Relaxed structures from a DFT study of SiCl3 adsorbed on Rh(100)

They can include metastable forms and reference structures, such as a clean host or a free molecule. Learned potentials proposed many of the starting structures, and made any amorphous part.

A slab (Cl3Rh80Si), relaxed in rev-vdW-DF2 with the first 48 atoms held:
84
Lattice="10.7803 0 0 0 10.7803 0 0 0 25" pbc="T T F"
Rh 0 0 6
Rh 2.695 0 6
Rh 5.39 0 6
Rh 8.085 0 6
Rh 0 2.695 6
Rh 2.695 2.695 6
Rh 5.39 2.695 6
Rh 8.085 2.695 6
Rh 0 5.39 6
Rh 2.695 5.39 6
Rh 5.39 5.39 6
Rh 8.085 5.39 6
Rh 0 8.085 6
Rh 2.695 8.085 6
Rh 5.39 8.085 6
Rh 8.085 8.085 6
Rh 1.347 1.347 7.906
Rh 4.043 1.347 7.906
Rh 6.738 1.347 7.906
Rh 9.433 1.347 7.906
Rh 1.347 4.043 7.906
Rh 4.043 4.043 7.906
Rh 6.738 4.043 7.906
Rh 9.433 4.043 7.906
Rh 1.347 6.738 7.906
Rh 4.043 6.738 7.906
Rh 6.738 6.738 7.906
Rh 9.433 6.738 7.906
Rh 1.347 9.433 7.906
Rh 4.043 9.433 7.906
Rh 6.738 9.433 7.906
Rh 9.433 9.433 7.906
Rh 0 0 9.811
Rh 2.695 0 9.811
Rh 5.39 0 9.811
Rh 8.085 0 9.811
Rh 0 2.695 9.811
Rh 2.695 2.695 9.811
Rh 5.39 2.695 9.811
Rh 8.085 2.695 9.811
Rh 0 5.39 9.811
Rh 2.695 5.39 9.811
Rh 5.39 5.39 9.811
Rh 8.085 5.39 9.811
Rh 0 8.085 9.811
Rh 2.695 8.085 9.811
Rh 5.39 8.085 9.811
Rh 8.085 8.085 9.811
Rh 4.043 1.348 11.723
Rh 9.433 1.346 11.732
Rh 1.351 1.351 11.714
Rh 6.734 1.351 11.715
Rh 1.346 4.05 11.723
Rh 6.739 4.05 11.723
Rh 1.356 6.729 11.702
Rh 4.043 6.742 11.722
Rh 6.729 6.729 11.702
Rh 9.433 6.734 11.725
Rh 1.348 9.424 11.729
Rh 6.737 9.424 11.729
Rh 4.043 4.024 11.751
Rh 9.433 4.018 11.762
Rh 4.043 9.453 11.763
Rh 9.433 9.454 11.781
Rh 2.713 2.736 13.577
Rh 5.372 2.736 13.577
Rh 8.097 2.732 13.583
Rh 10.768 2.732 13.582
Rh 0.008 5.401 13.552
Rh 2.693 5.414 13.551
Rh 5.392 5.414 13.551
Rh 8.077 5.401 13.552
Rh 0.026 8.031 13.602
Rh 8.059 8.031 13.601
Rh 2.698 8.06 13.555
Rh 5.387 8.06 13.555
Rh 2.717 10.749 13.579
Rh 5.368 10.749 13.579
Rh 0.01 10.761 13.648
Rh 8.074 10.761 13.648
Si 9.433 9.36 14.996
Cl 1.399 1.399 15.185
Cl 6.689 1.4 15.186
Cl 9.432 9.422 17.062

A slab (Cl3Rh80Si), relaxed in rev-vdW-DF2 with the first 48 atoms held:
84
Lattice="10.7803 0 0 0 10.7803 0 0 0 25" pbc="T T F"
Rh 0 0 6
Rh 2.695 0 6
Rh 5.39 0 6
Rh 8.085 0 6
Rh 0 2.695 6
Rh 2.695 2.695 6
Rh 5.39 2.695 6
Rh 8.085 2.695 6
Rh 0 5.39 6
Rh 2.695 5.39 6
Rh 5.39 5.39 6
Rh 8.085 5.39 6
Rh 0 8.085 6
Rh 2.695 8.085 6
Rh 5.39 8.085 6
Rh 8.085 8.085 6
Rh 1.347 1.347 7.906
Rh 4.043 1.347 7.906
Rh 6.738 1.347 7.906
Rh 9.433 1.347 7.906
Rh 1.347 4.043 7.906
Rh 4.043 4.043 7.906
Rh 6.738 4.043 7.906
Rh 9.433 4.043 7.906
Rh 1.347 6.738 7.906
Rh 4.043 6.738 7.906
Rh 6.738 6.738 7.906
Rh 9.433 6.738 7.906
Rh 1.347 9.433 7.906
Rh 4.043 9.433 7.906
Rh 6.738 9.433 7.906
Rh 9.433 9.433 7.906
Rh 0 0 9.811
Rh 2.695 0 9.811
Rh 5.39 0 9.811
Rh 8.085 0 9.811
Rh 0 2.695 9.811
Rh 2.695 2.695 9.811
Rh 5.39 2.695 9.811
Rh 8.085 2.695 9.811
Rh 0 5.39 9.811
Rh 2.695 5.39 9.811
Rh 5.39 5.39 9.811
Rh 8.085 5.39 9.811
Rh 0 8.085 9.811
Rh 2.695 8.085 9.811
Rh 5.39 8.085 9.811
Rh 8.085 8.085 9.811
Rh 1.347 1.35 11.732
Rh 4.04 1.347 11.727
Rh 6.725 1.349 11.742
Rh 9.438 1.344 11.723
Rh 1.351 4.04 11.729
Rh 4.057 4.043 11.747
Rh 9.427 4.058 11.735
Rh 1.346 6.741 11.723
Rh 4.049 6.732 11.731
Rh 6.74 6.735 11.74
Rh 9.428 6.734 11.734
Rh 1.344 9.434 11.724
Rh 4.039 9.433 11.721
Rh 6.739 9.439 11.727
Rh 9.433 9.434 11.729
Rh 6.724 4.042 11.761
Rh 2.683 2.693 13.546
Rh 5.384 8.102 13.542
Rh 8.087 8.102 13.546
Rh 5.383 10.756 13.548
Rh 0.003 -0.001 13.555
Rh 8.09 0 13.553
Rh 0.002 2.693 13.552
Rh 8.109 2.677 13.589
Rh 0.026 5.393 13.553
Rh 2.678 5.395 13.553
Rh 5.329 5.429 13.614
Rh 8.149 5.406 13.617
Rh 0.002 8.086 13.554
Rh 2.692 8.088 13.553
Rh 2.693 10.778 13.552
Rh 5.37 2.686 13.668
Si 7.172 3.221 15.557
Cl 6.678 5.406 15.735
Cl 5.22 2.449 16.161
Cl 8.261 2.967 17.302

A slab (Cl3Rh80Si), relaxed in rev-vdW-DF2 with the first 48 atoms held:
84
Lattice="10.7803 0 0 0 10.7803 0 0 0 25" pbc="T T F"
Rh 0 0 6
Rh 2.695 0 6
Rh 5.39 0 6
Rh 8.085 0 6
Rh 0 2.695 6
Rh 2.695 2.695 6
Rh 5.39 2.695 6
Rh 8.085 2.695 6
Rh 0 5.39 6
Rh 2.695 5.39 6
Rh 5.39 5.39 6
Rh 8.085 5.39 6
Rh 0 8.085 6
Rh 2.695 8.085 6
Rh 5.39 8.085 6
Rh 8.085 8.085 6
Rh 1.347 1.347 7.906
Rh 4.043 1.347 7.906
Rh 6.738 1.347 7.906
Rh 9.433 1.347 7.906
Rh 1.347 4.043 7.906
Rh 4.043 4.043 7.906
Rh 6.738 4.043 7.906
Rh 9.433 4.043 7.906
Rh 1.347 6.738 7.906
Rh 4.043 6.738 7.906
Rh 6.738 6.738 7.906
Rh 9.433 6.738 7.906
Rh 1.347 9.433 7.906
Rh 4.043 9.433 7.906
Rh 6.738 9.433 7.906
Rh 9.433 9.433 7.906
Rh 0 0 9.811
Rh 2.695 0 9.811
Rh 5.39 0 9.811
Rh 8.085 0 9.811
Rh 0 2.695 9.811
Rh 2.695 2.695 9.811
Rh 5.39 2.695 9.811
Rh 8.085 2.695 9.811
Rh 0 5.39 9.811
Rh 2.695 5.39 9.811
Rh 5.39 5.39 9.811
Rh 8.085 5.39 9.811
Rh 0 8.085 9.811
Rh 2.695 8.085 9.811
Rh 5.39 8.085 9.811
Rh 8.085 8.085 9.811
Rh 1.348 1.333 11.748
Rh 4.037 1.342 11.73
Rh 6.738 1.352 11.721
Rh 9.433 1.35 11.727
Rh 1.345 4.039 11.729
Rh 4.045 4.044 11.724
Rh 6.739 4.046 11.724
Rh 9.435 4.043 11.732
Rh 1.363 6.743 11.735
Rh 4.039 6.742 11.734
Rh 6.739 6.737 11.729
Rh 9.429 6.732 11.723
Rh 4.041 9.431 11.74
Rh 6.744 9.432 11.727
Rh 9.434 9.446 11.741
Rh 1.347 9.446 11.76
Rh 5.407 0.006 13.542
Rh 8.062 0.007 13.547
Rh 10.778 2.707 13.546
Rh 5.407 8.083 13.546
Rh 2.734 0.06 13.614
Rh 2.7 2.712 13.553
Rh 5.393 2.698 13.553
Rh 8.083 2.697 13.551
Rh 2.698 5.364 13.553
Rh 5.391 5.388 13.554
Rh 8.084 5.387 13.554
Rh 10.779 5.388 13.552
Rh 2.711 8.022 13.617
Rh 8.085 8.08 13.553
Rh 10.762 8.062 13.588
Rh 10.771 0.021 13.669
Si 0.523 8.992 15.559
Cl 2.707 9.492 15.735
Cl 10.53 0.162 16.165
Cl 0.274 7.898 17.302

A slab (Cl3Rh80Si), relaxed in rev-vdW-DF2 with the first 48 atoms held:
84
Lattice="10.7803 0 0 0 10.7803 0 0 0 25" pbc="T T F"
Rh 0 0 6
Rh 2.695 0 6
Rh 5.39 0 6
Rh 8.085 0 6
Rh 0 2.695 6
Rh 2.695 2.695 6
Rh 5.39 2.695 6
Rh 8.085 2.695 6
Rh 0 5.39 6
Rh 2.695 5.39 6
Rh 5.39 5.39 6
Rh 8.085 5.39 6
Rh 0 8.085 6
Rh 2.695 8.085 6
Rh 5.39 8.085 6
Rh 8.085 8.085 6
Rh 1.347 1.347 7.906
Rh 4.043 1.347 7.906
Rh 6.738 1.347 7.906
Rh 9.433 1.347 7.906
Rh 1.347 4.043 7.906
Rh 4.043 4.043 7.906
Rh 6.738 4.043 7.906
Rh 9.433 4.043 7.906
Rh 1.347 6.738 7.906
Rh 4.043 6.738 7.906
Rh 6.738 6.738 7.906
Rh 9.433 6.738 7.906
Rh 1.347 9.433 7.906
Rh 4.043 9.433 7.906
Rh 6.738 9.433 7.906
Rh 9.433 9.433 7.906
Rh 0 0 9.811
Rh 2.695 0 9.811
Rh 5.39 0 9.811
Rh 8.085 0 9.811
Rh 0 2.695 9.811
Rh 2.695 2.695 9.811
Rh 5.39 2.695 9.811
Rh 8.085 2.695 9.811
Rh 0 5.39 9.811
Rh 2.695 5.39 9.811
Rh 5.39 5.39 9.811
Rh 8.085 5.39 9.811
Rh 0 8.085 9.811
Rh 2.695 8.085 9.811
Rh 5.39 8.085 9.811
Rh 8.085 8.085 9.811
Rh 1.347 1.336 11.723
Rh 6.729 1.348 11.742
Rh 9.438 1.35 11.724
Rh 6.738 4.046 11.725
Rh 9.416 4.034 11.736
Rh 1.328 4.062 11.704
Rh 1.348 6.742 11.726
Rh 4.041 6.728 11.729
Rh 6.735 6.729 11.721
Rh 9.434 6.739 11.721
Rh 1.357 9.439 11.738
Rh 4.049 9.437 11.75
Rh 6.733 9.429 11.726
Rh 9.423 9.443 11.738
Rh 4.042 1.338 11.751
Rh 4.063 4.028 11.76
Rh 0.004 2.704 13.543
Rh 2.621 2.719 13.559
Rh 8.136 2.754 13.583
Rh 2.682 5.395 13.552
Rh 5.398 5.401 13.565
Rh 8.089 5.412 13.553
Rh 10.778 5.397 13.552
Rh -0.001 8.081 13.554
Rh 2.691 8.069 13.553
Rh 5.391 8.052 13.552
Rh 8.086 8.065 13.551
Rh 5.394 10.713 13.582
Rh 8.125 10.736 13.589
Rh 2.639 10.767 13.632
Rh 10.776 10.777 13.551
Rh 5.372 2.694 13.729
Cl 7.065 1.383 15.245
Si 3.818 2.386 15.42
Cl 3.648 0.235 15.941
Cl 3.877 3.243 17.292

A slab (Cl3Rh80Si), relaxed in rev-vdW-DF2 with the first 48 atoms held:
84
Lattice="10.7803 0 0 0 10.7803 0 0 0 25" pbc="T T F"
Rh 0 0 6
Rh 2.695 0 6
Rh 5.39 0 6
Rh 8.085 0 6
Rh 0 2.695 6
Rh 2.695 2.695 6
Rh 5.39 2.695 6
Rh 8.085 2.695 6
Rh 0 5.39 6
Rh 2.695 5.39 6
Rh 5.39 5.39 6
Rh 8.085 5.39 6
Rh 0 8.085 6
Rh 2.695 8.085 6
Rh 5.39 8.085 6
Rh 8.085 8.085 6
Rh 1.347 1.347 7.906
Rh 4.043 1.347 7.906
Rh 6.738 1.347 7.906
Rh 9.433 1.347 7.906
Rh 1.347 4.043 7.906
Rh 4.043 4.043 7.906
Rh 6.738 4.043 7.906
Rh 9.433 4.043 7.906
Rh 1.347 6.738 7.906
Rh 4.043 6.738 7.906
Rh 6.738 6.738 7.906
Rh 9.433 6.738 7.906
Rh 1.347 9.433 7.906
Rh 4.043 9.433 7.906
Rh 6.738 9.433 7.906
Rh 9.433 9.433 7.906
Rh 0 0 9.811
Rh 2.695 0 9.811
Rh 5.39 0 9.811
Rh 8.085 0 9.811
Rh 0 2.695 9.811
Rh 2.695 2.695 9.811
Rh 5.39 2.695 9.811
Rh 8.085 2.695 9.811
Rh 0 5.39 9.811
Rh 2.695 5.39 9.811
Rh 5.39 5.39 9.811
Rh 8.085 5.39 9.811
Rh 0 8.085 9.811
Rh 2.695 8.085 9.811
Rh 5.39 8.085 9.811
Rh 8.085 8.085 9.811
Rh 4.047 1.348 11.721
Rh 6.741 1.348 11.724
Rh 9.432 1.349 11.729
Rh 1.346 1.353 11.727
Rh 1.36 4.044 11.742
Rh 4.045 4.042 11.727
Rh 6.739 4.045 11.731
Rh 9.428 4.04 11.723
Rh 4.029 6.738 11.747
Rh 6.734 6.736 11.728
Rh 9.438 6.753 11.735
Rh 1.346 9.431 11.74
Rh 4.036 9.427 11.731
Rh 6.739 9.436 11.723
Rh 9.438 9.429 11.734
Rh 1.361 6.737 11.761
Rh 2.701 0.017 13.542
Rh 10.778 0.017 13.546
Rh 2.702 2.671 13.547
Rh 5.403 5.388 13.546
Rh 5.393 0.002 13.553
Rh 8.083 0.001 13.554
Rh 5.393 2.693 13.552
Rh 8.082 2.694 13.555
Rh 10.775 2.695 13.554
Rh 8.083 5.389 13.552
Rh 10.756 5.372 13.59
Rh 2.755 8.123 13.615
Rh 5.407 8.09 13.553
Rh 8.059 8.088 13.553
Rh 10.717 8.101 13.616
Rh 2.716 5.38 13.666
Si 0.914 5.91 15.56
Cl 1.409 8.095 15.736
Cl 2.869 5.141 16.157
Cl 10.612 5.65 17.309
